DFT results

rock-salt germanium selenide in Fm-3m
functional: r2SCAN+rVV10
theoretical density: 5.76 g/cm3
cohesive energy: 3.55 eV/atom
electronic DOS g(EF): 0.003 per eV per atom
experiment: GeSe (Pnma): cohesive energy 642 kJ/mol (heats of formation); GeSe (orthorhombic, Pnma): density 5.52 g/cm³

Y2MoO6 in C2/c
functional: r2SCAN
theoretical density: 5.35 g/cm3
energy relative to competing phases: -42 meV/atom
cohesive energy: 6.64 eV/atom

copper germanate in P2_1/c
functional: r2SCAN+U
theoretical density: 5.98 g/cm3
energy relative to competing phases: 61 meV/atom
experiment: CuGeO3 (Pmma): density 5.11 g/cm³

Hf3ZrN in C2/m
functional: r2SCAN
theoretical density: 11.34 g/cm3
energy relative to competing phases: 6 meV/atom
cohesive energy: 6.75 eV/atom
electronic DOS g(EF): 0.44 per eV per atom

SrAs2O6 in P-31m
functional: r2SCAN
theoretical density: 4.93 g/cm3
energy relative to competing phases: -93 meV/atom
cohesive energy: 4.66 eV/atom

SnP3 in R-3m
functional: r2SCAN+rVV10
theoretical density: 4.21 g/cm3
energy relative to competing phases: 5 meV/atom
cohesive energy: 3.57 eV/atom
electronic DOS g(EF): 0.22 per eV per atom
experiment: density 4.1 g/cm³ (273 K)

Ag2HgSnTeSe3 in P1
functional: r2SCAN
theoretical density: 6.31 g/cm3
energy relative to competing phases: 7 meV/atom
cohesive energy: 2.68 eV/atom

Na3CuO2 in Ibam
functional: r2SCAN
theoretical density: 3.41 g/cm3
energy relative to competing phases: 2 meV/atom
cohesive energy: 3.38 eV/atom

CaGa in Cmcm
functional: optB86b-vdW
theoretical density: 3.62 g/cm3
energy relative to competing phases: -19 meV/atom
electronic DOS g(EF): 0.47 per eV per atom

AgBC4N4 in P-43m
functional: r2SCAN+rVV10
theoretical density: 1.98 g/cm3
energy relative to competing phases: 622 meV/atom
cohesive energy: 5.62 eV/atom
experiment: density 1.964 g/cm³ (cubic, X-ray density)

Bi5Rh2O12 in C2/m
functional: r2SCAN
theoretical density: 8.93 g/cm3
energy relative to competing phases: 36 meV/atom
cohesive energy: 4.10 eV/atom
electronic DOS g(EF): 0.26 per eV per atom

BaPd5Ge3 in Cmcm
functional: r2SCAN
theoretical density: 8.71 g/cm3
energy relative to competing phases: -18 meV/atom
cohesive energy: 4.45 eV/atom
electronic DOS g(EF): 0.40 per eV per atom

HoFe2B2 in I4/mmm
functional: r2SCAN
theoretical density: 8.57 g/cm3
energy relative to competing phases: 44 meV/atom
electronic DOS g(EF): 0.29 per eV per atom

PrGaC in Cmcm
functional: r2SCAN
theoretical density: 6.35 g/cm3
energy relative to competing phases: 290 meV/atom
electronic DOS g(EF): 0.20 per eV per atom

DyCuOSe in P4/nmm
functional: r2SCAN+rVV10
theoretical density: 8.33 g/cm3
energy relative to competing phases: 3 meV/atom

TmZr5 in P-62m
functional: r2SCAN
theoretical density: 7.12 g/cm3
energy relative to competing phases: 16 meV/atom
electronic DOS g(EF): 0.64 per eV per atom

Na2PdO2 in Immm
functional: r2SCAN
theoretical density: 4.55 g/cm3
energy relative to competing phases: -78 meV/atom
cohesive energy: 3.62 eV/atom
experiment: Na2PdO2 (orthorhombic): density 4.6 g/cm³ (X-ray density, X-ray diffraction)

PrRh2H7 in Cmmm
functional: r2SCAN
theoretical density: 6.84 g/cm3
energy relative to competing phases: 43 meV/atom
electronic DOS g(EF): 0.21 per eV per atom

TiMo in Cmmm
functional: revTPSS
theoretical density: 7.67 g/cm3
electronic DOS g(EF): 1.15 per eV per atom

Mg3MnTe4 in P-43m
functional: r2SCAN
theoretical density: 3.98 g/cm3
energy relative to competing phases: 12 meV/atom
cohesive energy: 3.12 eV/atom

perovskite calcium zirconium sulfide in Pnma
functional: r2SCAN+rVV10
theoretical density: 3.43 g/cm3
energy relative to competing phases: 19 meV/atom
cohesive energy: 5.54 eV/atom

titanium monosulfide in P-6m2
functional: r2SCAN
theoretical density: 4.47 g/cm3
energy relative to competing phases: -125 meV/atom
cohesive energy: 5.45 eV/atom
electronic DOS g(EF): 0.15 per eV per atom
experiment: TiS (hexagonal, P63/mmc): density 4.46 g/cm³ (theoretical density)

HfSnO4 in Cmmm
functional: r2SCAN
theoretical density: 8.14 g/cm3
energy relative to competing phases: 26 meV/atom

Y2Os5P2 in P4/mmm
functional: PBEsol
theoretical density: 13.86 g/cm3
energy relative to competing phases: 478 meV/atom
electronic DOS g(EF): 1.11 per eV per atom